We ran HSE06 hybrid DFT on HgCdZn2Te3Se (Cm) and found that its ΔE_mix vs. I-42m Zn2CdHgSe4 and I-42m Zn2CdHgTe4 is 8.219 meV atom⁻¹.